First-principles data

At the rev-vdW-DF2 level, CH$_3$C(CH$_3$)NCCH$_2$(ads) → CH$_3$C(CH$_3$)NC(ads) + CH$_2$(ads) on mixed-terminated (Ni/Si) NiSi(111) (remark: this method missed its lab check) shows an activation barrier from the adsorbed reactant of 0.76 eV.
According to RPBE + transition-state theory with r2SCAN vibrations, Rh$_2$Si (Pnma, #62) (0.2 at% Si above stoichiometry) (remark: the same calculation in r2SCAN missed its lab check on diffusion in compounds; a lower path may exist) has a Arrhenius activation energy at 300 °C of the net-transport (not tracer) diffusivity of whole formula units (along c) of 1.87 eV, a log10 of the net-transport (not tracer) diffusivity of whole formula units in cm²/s at 100 °C (along c) of -27.9, a log10 of the net-transport (not tracer) diffusivity of whole formula units in cm²/s at 300 °C (along c) of -19.1 and a log10 of the net-transport (not tracer) diffusivity of whole formula units in cm²/s at 400 °C (along c) of -16.6.